DFT results

formula & case & theory & remark & result \\
\hline
amorphous In-Ga oxide (In:Ga = 2:1) & O atom (bonded to 2 In and 1 Ga; 3.11 Å from the defect) at an O vacancy holding one H (charge -1; as H on metal; the missing O was bonded to 1 In and 2 Ga; nearest metals Ga at 1.7 Å, Ga at 1.9 Å, In at 1.9 Å, In at 3.2 Å and In at 3.3 Å) & HSE06 on r2SCAN geometries & such values missed their lab check; a learned potential made the glass; it may ionize in a larger cell; metals trap two of the electrons, and in HSE06 such forms are almost never as stable as charge +1 & ¹⁷O quadrupolar coupling constant C_Q 4.94 MHz \\
(101) face of α-cristobalite (SiO$_2$) bearing 4.9 single silanols (≡Si–OH) per square nanometre & reaction O-SiHCl2* + OH → O-SiCl2* + H2O (hydrogen abstraction by a radical; following O-H* + SiHCl3 → O-SiHCl2* + HCl; the grafted Si is bonded to one O of the surface), in-plane supercell area of 1.63 nm² & r2SCAN+rVV10 & the saddle covers only a later part of the step & zero-point correction to the activation barrier (from the start of the path) 0.06 eV; zero-point energy of the transition state relative to that of the isolated reactants 0.01 eV \\